[r2SCAN+rVV10] initially bare TiN(111), ending in Ti, after replacing 6.5 N per nm² by 3 Cl each, removal of one surface atom as TiCl4(g), 0.93 nm² supercell (remark: not checked against measurements; a rebuilt layer, which a real surface needn't reach; an upper bound; r2SCAN+rVV10's magnetism here may be an artefact; the slab may be too thin): removal energy at the easiest site found, with any ligands taken from the surface = 2.62 eV
[ωB97M-V//r2SCAN+rVV10 with a CCSD(T) cluster correction] hydroxylated (101) surface of α-cristobalite SiO2, 4.9 OH nm⁻², all single silanols, reaction O-H* + SiMe3Cl → O-SiMe3* + HCl (first ligand exchange), 1.63 nm² supercell (remark: not checked against measurements): adsorption energy before reaction, E(adsorbed) − E(separated) = -0.57 eV, net reaction energy including product desorption, from separated reactants to separated products = -0.34 eV, reaction energy to the adsorbed product state, referenced to the separated reactants, before desorption = -0.57 eV, energy of desorption of the gaseous product = 0.23 eV
[LAK ΔSCF on r2SCAN geometries] TaN(001)/m-HfO2(001)/TaN(001) MIM structure, N atom (bonded to 6 Ta at 2.18 to 2.45 Å; 4.2 Å into the electrode from the electrode's outer plane) in a stack (remark: atoms' shifts narrowly missed their lab check; one small model of the interface; the stack has a lower, rebuilt form): N 1s core-level binding energy referenced to EF and calibrated against one experimental peak = 397.69 eV, XPS binding-energy shift of N 1s referenced to the average line in the electrode's interior = 0.06 eV
[r2SCAN] β-Ga2O3, As_O, charge +1, on the O site with 3 Ga at 1.84 to 1.94 Å, atom: O with 1 As at 1.94 Å and 3 Ga at 1.97 to 2.23 Å, 1.9 Å from the defect: net Bader charge on O in the ground state = -1.23 e, Bader charge difference Δq of O (defective minus pristine crystal) = 0.07 e
[r2SCAN with a full core hole] amorphous phase of In-Ga-Zn-O with 3:1:1 cation stoichiometry, O atom (neighbours Ga at 1.89 Å (which has 4 O), Zn at 1.97 Å (3 O), Zn at 2.09 Å (5 O), In at 2.16 Å (5 O); 2.58 Å from the defect) at an O vacancy (charge +2; the missing O was bonded to 2 In and 2 Zn; nearest metals In at 2.2 Å, In at 2.3 Å, Zn at 2.4 Å, Zn at 2.8 Å and Zn at 3.0 Å) (remark: such values missed their lab check; a learned potential made the glass): O K-edge XANES onset shift (same atom, with defect minus without) = -0.22 eV, O K-edge XANES centroid shift (same atom, with defect minus without) = -0.09 eV
[r2SCAN+rVV10] amorphous phase of Ta2O5, one Ar atom, guest at the saddle point, in the migration bottleneck of one glass model, centred 1.24 Å from the nearest atom before gas insertion, tightest contact Ar to O 2.64 Å (remark: a learned potential made the glass; bonds of the glass change; one of the path's saddles is unconfirmed, so the barrier may be too low): q_Bader(Ar) = 0.00 e, maximum host-atom displacement = 1.62 Å, energy cost of deforming the glass = 3.08 eV
[CCSD(T)//ωB97X-D3(BJ)] MoBr2⁺ formation from gas-phase MoClBr2 (e⁻ + MoClBr2 → MoBr2⁺ + Cl + 2e⁻) (remark: not checked against measurements): thermochemical threshold at 0 K = 12.32 eV
[ωB97M-V/SMD//B3LYP-D4] second intermediate in the aqueous cleavage of the Si-O bond of Si(OSiH3)3-OSiH3 (a cluster model of SiO2) by acid hydrolysis with H3O⁺, 3 further explicit waters, etchant at 1 mol/L, associative path; at this point: adduct: WBI of the Si–O bond to the leaving group = 0.35, central Si atomic charge (IAO) = 1.89 e, IAO charge on the leaving O = -0.83 e
[HSE06 on r2SCAN geometries] amorphous gallium-zinc oxide (1:1 Ga:Zn), O atom (neighbours Ga at 1.80 Å (which has 4 O), Ga at 1.89 Å (5 O), Ga at 1.94 Å (3 O); 3.1 Å from the defect) at an O vacancy holding one H (charge -1; as H on metal; the missing O was bonded to 2 Ga and 2 Zn; nearest metals Ga at 1.5 Å, Ga at 1.6 Å, Zn at 1.9 Å, Zn at 2.4 Å and Zn at 2.9 Å) (remark: such values missed their lab check; a learned potential made the glass; metals trap two of the electrons, and in HSE06 such forms are almost never as stable as charge +1): ¹⁷O quadrupole coupling constant (C_Q) = 5.39 MHz, asymmetry ηQ of the quadrupole coupling tensor = 0.44
[r2SCAN] rock salt AlN with Ca on 25% of the cation sites and Ti on 25% of the cation sites, stress-free, one quasi-random Al24Ca12Ti12N48 cell (remark: the same calculation in HSE06 missed its lab check): calculated band gap (counting any defect levels) = 1.50 eV
[r2SCAN with HSE06 band edges + a hydrogenic model with r2SCAN's band mass] rutile SnO2 (space group P42/mnm), F on O's site (remark: the host's gap may be too narrow; this method missed its lab check): transition level ε(+1/0) measured from the VBM = 2.83 eV, transition level ε(+1/0) measured down from the CBM = 0.02 eV
[r2SCAN+rVV10] slab model of the monoclinic Hf0.5Zr0.5O2 (-111) surface (P21/c, free-standing, 5 cation layers), alternating Hf and Zr planes, 3 NH3 adsorbed per 44 Å² cell on each surface (remark: not checked against measurements; sensitive to the arrangement of H): mean bond length in cation plane 1 from the higher-E_vac surface = 2.149 Å, mean bond length in cation plane 2 from the higher-E_vac surface = 2.133 Å, mean bond length in cation plane 3 from the higher-E_vac surface = 2.133 Å, mean bond length in cation plane 4 from the higher-E_vac surface = 2.133 Å, mean bond length in cation plane 5 from the higher-E_vac surface = 2.148 Å
[r2SCAN] Ir2Si-terminated MnP-type IrSi(101) / 7.3 F atoms per nm² / Ir2Si-terminated MnP-type IrSi(101) junction, listed bottom first, close-packed rows parallel across the junction, the two leads twinned (remark: this method missed its lab check; an idealized interface; the parted faces rebuild; a lower structure may exist): lowest work of separation over all cuts = 2.07 J/m^2
[HSE06] WO3 (space group P2_1/c, No. 14), K_i, μi = μi(pure element) for every species (remark: a lower state may be missing; not checked against measurements): formation energy for EF in the middle of the band gap = -2.91 eV, stable charge state q at midgap EF = 1 e, formation energy in the +1 charge state with the Fermi level at the valence band maximum = -4.47 eV, formation energy in the 0 charge state with the Fermi level at the valence band maximum = -1.50 eV
[PBEsol] LaPd (space group Cmcm) (remark: not checked against measurements): square of the intraband plasma energy along the a axis = 22.6 eV², square of the intraband plasma energy along the b axis = 17.4 eV², cc component of the squared intraband plasma frequency, (ħω_p,cc)² = 29.2 eV²
[r2SCAN+rVV10] unsupported 6-cation-layer slab model of the (11-20) surface of α-Al2O3 (corundum, R-3c), indexing cell 4.8 Å × 4.8 Å × 13.0 Å, HF uptake of 4 per 36 Å² per side (remark: not checked against measurements): average cation–F bond length for surface F coordinated to 1 cation = 1.70 Å, average Bader charge of surface F bonded to 1 cation = -0.86 e, mean cation–F bond length for 2-coordinate F at the surface = 1.82 Å, average Bader charge of 2-fold coordinated surface F = -0.87 e, mean cation–O bond length for 4-coordinate O at the surface = 1.90 Å, average Bader charge of 4-fold coordinated surface O = -1.67 e
[PBEsol] zincblende AlN with 25% In cation substitution, stress-free, Al36In12N48 SQS supercell, one configuration (remark: not checked against measurements): ΔE relative to wurtzite = 29.7 meV per formula unit
[scalar-relativistic r2SCAN] isolated B⁰–C⁰ atom pair, lowest-energy electronic state found: gap from the lowest to the next electron configuration found with the atoms 0.9 Å apart = 0.49 eV, gap from the lowest to the next electron configuration found with the atoms 1 Å apart = 0.40 eV, gap from the lowest to the next electron configuration found with the atoms 1.2 Å apart = 0.49 eV
[HSE06] 4H-SiC (space group P63mc), interstitial Ni, in its lowest form at each charge (remark: not checked against measurements): transition level ε(+1/0) measured from the VBM = 0.69 eV, pressure coefficient of the (+1/0) charge transition level with respect to the valence band edge = -7 meV/GPa, pressure coefficient of EC − ε(+1/0) = 9 meV/GPa
[HSE06 (relaxed in HSE06)] missing oxygen atom in amorphous In-Ga-Zn oxide with In, Ga and Zn in the atomic ratio 3:2:1, structure 4, 174 atoms per cell, EF = EC, μ = ½E(O2) (remark: a learned potential made the glass; not checked against measurements; corrected for the glass's own relaxation; a lower path may be missing): formation energy of the most stable site plus percolation barrier for migration, charge +2 = 3.36 eV
[harmonic transition-state theory on RPBE//rev-vdW-DF2] decomposition of adsorbed cyclo[CH2CH2CH2CHCHCH] to adsorbed 1,3-cyclohexadiene and adsorbed H on Ni(111), chd: 1,3-cyclohexadiene: log10 of the rate constant of the forward reaction in s⁻¹ at 200 °C = 6.5, log10 of the rate constant of the forward reaction in s⁻¹ at 300 °C = 7.7, log10 of the rate constant of the forward reaction in s⁻¹ at 400 °C = 8.5, log10 of the reverse reaction rate per site in s⁻¹ at unit coverages and 300 °C = 7.7
[r2SCAN+rVV10//rev-vdW-DF2] Mo(N(CH3)2)4(NH2) adsorbed on Mo/N-terminated β-Mo2N(001) (remark: the same calculation in rev-vdW-DF2 missed its lab check; may include the slab's own magnetism): formation energy taking Mo(s), CH4(g), NH3(g) and H2(g) as the reference states = 4.05 eV
[transition-state theory on optB88-vdW//r2SCAN+rVV10] bare Cu(111), reaction HfCl4 → HfCl3* + Cl* at a full inhibitor layer of butyl(dimethylamino)dimethylsilane (bound by SiMe2(nBu)(NMe2) → SiC8H20N* + ½ H2; 1.3 per nm²), less one molecule per cell,, 1.48 nm² cell, gas at 10 Pa (remark: not checked against measurements; the product can fall back, so it assumes a further step that takes 1 s; with estimated vibrations): log10 of the site-normalised net rate (s⁻¹) at 150 °C, parallel reactions not considered = -0.4, log10 of the site-normalised net rate (s⁻¹) at 250 °C, parallel reactions not considered = -2.1, log10 of the site-normalised net rate (s⁻¹) at 350 °C, parallel reactions not considered = -3.7
[r2SCAN on rescaled PBEsol geometries] Fe (space group Im-3m), cleavage through a sheet of Sn on Fe sites in the (110) plane, 4.55 Sn per nm² or 1 per 4 primitive cells of the plane, neutral cell, cut between atomic planes 1.97 Å apart (remark: not checked against measurements): Griffith work of fracture after relaxation (both fracture surfaces together) = 3.69 J/m^2
[rev-vdW-DF2] the reaction cyclo[C(C(CH2)2)CH(O)CHC(CH2)CHCH]* + O* → cyclo[C(C(CH2)2)CH(O)CHC(CH)CHCH]* + OH* on Ru(0001) (remark: not checked against measurements): energy of reaction with all species adsorbed separately = 1.15 eV
[RPBE//PBE0-D3(BJ)] gas-phase reaction RuO3 → RuO2 + O (remark: not checked against measurements): ΔH_rxn at 298 K = 473.8 kJ mol⁻¹
[r2SCAN+rVV10] polar Pca2_1 Hf0.5Zr0.5O2(001) slab between the Ti faces of two TiN(111) electrodes shorted together, 8 cation planes across the film, ordered alloy, misfit taken up by straining the rock-salt TiN, abrupt single-domain approximation, P measured from cubic fluorite, 1/2 O inserted per terminal cation at the top interface, downward polarization (remark: not checked against measurements; the film became distorted at an interface; the reference film became distorted at an interface): Φn(top interface) − Φn(stoichiometric top interface) = -0.19 eV
[r2SCAN+rVV10] I/Si(100)-(2×1) with I-Si-Si-I dimers, etch step (*Si)2(*SiI)SiI + HI(g) → (*Si)(*SiI)SiI2 + *SiH (HI breaking the Si-Si back bond), cell area 1.18 nm² (remark: includes the strain of a crowded layer): Si-I distance at the transition state (a bond that the reaction forms) = 2.87 Å, Si-H distance at the transition state (a bond that the reaction forms) = 1.69 Å, iodine–hydrogen separation in the transition state for the bond that breaks = 2.27 Å, TS bond distance of the Si–Si bond cleaved in the reaction = 2.59 Å, lower limit on the imaginary-mode frequency νi at the saddle point = 290 1/cm
[r2SCAN] amorphous InGaZnO4 (cooled at 3 K/ps), O atom (bonded to 1 In and 2 Ga; 3.67 Å from the defect) at an O vacancy (charge +2; the missing O was bonded to 1 In, 1 Ga and 2 Zn; nearest metals Zn at 2.1 Å, Zn at 2.3 Å, In at 2.5 Å, Zn at 3.0 Å and Ga at 3.1 Å) (remark: such values missed their lab check; a learned potential made the glass; includes a lasting rearrangement of the glass): ¹⁷O quadrupole coupling constant (C_Q) = 5.34 MHz, asymmetry ηQ of the quadrupole coupling tensor = 0.49
[r2SCAN+rVV10//rev-vdW-DF2] C2 on Si-terminated tetragonal WSi2(112) (remark: the same calculation in rev-vdW-DF2 missed its lab check): ΔE_form (ref. CH4(g) and H2(g)) = 4.40 eV
[PBE0-D3(BJ)/SMD//B3LYP-D4] the aqueous cleavage of the Si-N bond of Si(OH)2-NH in the ring Si(OH)2NH(SiH2NH) (a cluster model of silicon nitride) by HF with H3O⁺, 3 further explicit waters, etchant at 1 mol/L, its parts already together, associative path (remark: this method missed its lab check; the change with temperature is unreliable; ωB97M-V's Si-N barriers are far below those from measured etch rates): common logarithm of the transition-state theory (TST) rate per bond per second with 1 molar pre-associated etchant at 80 °C = 11.0
[ωB97M-V/SMD//B3LYP-D4] the first transition state in the aqueous cleavage of the Sn-O bond of Sn(OH)3-OZn(OH)(H2O)2 (a cluster model of an oxide of In, Ga, Zn or Sn, such as IGZO or ITO) by HCl, 3 further explicit waters, etchant at 1 mol/L, its parts already together, a path on which the metal first binds the new group; at this point: Sn-Cl forms: WBI of the Sn–O bond to the leaving group = 0.45, central Sn atomic charge (IAO) = 1.91 e, IAO charge on the leaving O = -0.99 e, Wiberg bond order (WBO) of the forming tin–chlorine bond = 0.13